With PBEsol on HSE06 geometries, we obtain for a defect pair of a Be-for-Al substitution and a Ca-for-Al substitution in AlN (aluminum nitride) (charge -1, spin 1/2, about C1 symmetry, nucleus: N with 4 Al at 1.86 to 1.90 Å, 2.82 Å from the atom with the most spin) an isotropic ¹⁴N hyperfine coupling a of 1.29 MHz, an axial ¹⁴N hyperfine coupling b (A∥ = a + 2b) of 1.97 MHz, a quadrupole coupling eQVzz/h of ¹⁴N of -0.19 MHz and a net spin on the atom (in its Voronoi cell) of 0.035 electrons.